Simulation summary

Calculations on a single germanium atom substituted into the ruthenium lattice 3.0 Å beneath the (10-10) face with rev-vdW-DF2 (remark: this method missed its lab check on pure metals) yield an E_f(Ge_Ru) with respect to solid Ge and Ru of 0.50 eV and an energy of the impurity at this site relative to the same kind of site 4.6 Å deep (negative means more stable here) of 0.17 eV. Calculations on one O atom filling a single Si vacancy 0.3 Å beneath the Ni/Si-terminated (111) facet of NiSi (oxygen atom shifts off its nominal site on relaxing, crystal axes b < a < c) with RPBE on rescaled rev-vdW-DF2 geometries (remark: the same calculation in rev-vdW-DF2 missed its lab check on pure metals) yield a formation energy of substitutional O on the Si site relative to H2O(g) − H2(g) and Si(s) of 0.45 eV. Calculations on S-substituted tetragonal MoSi2(112) (Si-terminated, one Si → S, site depth 0.5 Å) with r²SCAN+rVV10 on rescaled rev-vdW-DF2 geometries (remark: the same calculation in rev-vdW-DF2 missed its lab check on pure metals; metastable, as a structure with a displaced host atom lies lower) yield a formation energy of substitutional S on the Si site relative to H2S(g) − H2(g) and Si(s) of -0.38 eV and an energy of the impurity at this site relative to the same kind of site 4.4 Å deep (negative means more stable here) of -1.45 eV. With r²SCAN+rVV10 on rescaled rev-vdW-DF2 geometries, we obtain for Rh in place of one Mo atom 4.4 Å below the Mo(110) surface (remark: the same calculation in rev-vdW-DF2 missed its lab check on pure metals) an E_f(Rh_Mo) with respect to solid Rh and Mo of 0.59 eV. Calculations on P in place of one Ti atom 4.5 Å below the Si-terminated C49-TiSi2(021) surface (axes a < c < b, P relaxes off the site) with rev-vdW-DF2 (remark: this method missed its lab check on pure metals; the real surface would probably be partly covered by its own adatoms; metastable, as a structure with a displaced host atom lies over 1 eV lower) yield a substitution energy of P for Ti (P referenced to gas-phase PH3 minus 3/2 H2, Ti to solid Ti) of 4.13 eV. With r²SCAN+rVV10 on rescaled rev-vdW-DF2 geometries, we obtain for Nb in place of one Ir atom 4.4 Å below the Ir(111) surface (remark: the same calculation in rev-vdW-DF2 missed its lab check on pure metals) an E_f(Nb_Ir) with respect to solid Nb and Ir of -2.23 eV. With rev-vdW-DF2, we obtain for one B solute atom at a substitutional site 3.4 Å under the FM Ni(100) surface (remark: this method missed its lab check on pure metals) an energy to replace one nickel atom with boron, referred to gaseous BH3 less 3/2 H2 and to ferromagnetic solid nickel of -0.41 eV and an energy of the impurity at this site relative to the same kind of site 5.2 Å deep (negative means more stable here) of 0.03 eV. Calculations on a single chlorine atom substituted into the rhodium lattice 4.3 Å beneath the (111) face with rev-vdW-DF2 (remark: this method missed its lab check on pure metals) yield a substitution energy ΔE_sub (Cl source: HCl gas minus 0.5 H2, Rh sink: solid Rh) of 3.44 eV.